DD-PBE0 on HSE06 geometries predicts that an iron–aluminum defect pair (Feᵢ–Al_{Si}) in Si (charge 0, spin 3/2, about Cs symmetry, nucleus: Si with 4 Si at 2.32 to 2.35 Å, 4.82 Å from the atom with the most spin) (remark: the isotropic part lacks core polarization) has a ²⁹Si Fermi contact term of -8.57 MHz and an anisotropic part b of the silicon-29 hyperfine interaction (where A∥ = a + 2b) of -1.82 MHz. TASK predicts that N_O-H complex near the a-HfO₂/a-InGaZn₄O₇ interface (6.7 Å into the amorphous InGaZn4O7 from interface 1) (remark: one site in one model; a metastable level in HSE06; the glass itself may hold the carrier; the passivant doesn't stay bonded at the defect; includes a wider rearrangement of the stack; its depth differs with its charge; the same calculation in HSE06 missed its lab check) has an ε(+3/+2) − E_VBM, a-InGaZn₄O₇ of 0.62 eV and an ε(+2/+1) − E_VBM, a-InGaZn₄O₇ of 0.84 eV. RPBE//PBE0-D3(BJ) predicts that the gas-phase reaction NbBr3 → NbBr2 + Br (remark: not checked against measurements) has a ΔH_rxn at 298 K of 344.0 kJ mol⁻¹. ωB97M-V/C-PCM//B3LYP-D4 gives the W-O hydrolysis step in acidic wet etching of WO₃ (modeled by the WO₂(OH)-OWO₂OH cluster) with aqueous H₃O⁺ (3 further explicit waters, etchant at 1 mol/L, hydrolysis) (remark: this method missed its lab check; probably too high, as the hydronium must stay beside the bond; includes the metal's uptake of water; the metal may hold too few waters; forms with a further bridge, which can be much lower, were left out) a free energy of the pre-reaction complex with respect to the isolated reactants at 25 °C of -12.8 kJ mol⁻¹, a Gibbs free energy of activation for W–O bond cleavage at 25 °C relative to the separated reactants of 56.0 kJ mol⁻¹ and a product-complex free energy at 25 °C, referenced to the free reactants of 46.8 kJ mol⁻¹.